W diffusion along the coincidence interface of Ru(0001) with Ti(0001), domain matching at 16:13 surface unit cells, 13.9° twist, Ti carrying strains of 2.2% and 2.2% | DFT (r2SCAN) (remark: this method missed its lab check; an idealized interface; metastable, as the host can rebuild around the defect) | activation energy for migration of the W–vacancy pair on Ru sites along [2-1-10]: 1.90 eV | activation energy for migration of the W–vacancy pair on Ru sites along [01-10]: 1.90 eV | W interstitial(cy) migration barrier along [2-1-10]: 3.18 eV | W interstitial(cy) migration barrier along [01-10]: 3.18 eV